First-principles data

## O-vacancy defect near the interface of an amorphous Al$_{2}$O$_{3}$ film on amorphous InGaZnO$_{4}$, 2.5 Å from interface 2 on the amorphous InGaZnO$_{4}$ side
TASK results
remark: one site in one model; the glass itself may hold the carrier; a nearby site is lower; a lower state of another sort isn't counted; a lower structure may be missing; the same calculation in HSE06 missed its lab check
(+2/0) charge transition level above the VBM of amorphous InGaZnO$_{4}$: 1.61 eV